Computed values

ScInAl2O6 (Imm2); DFT (PBE); average bond length from Sc to its 5 closest atoms 2.142 Å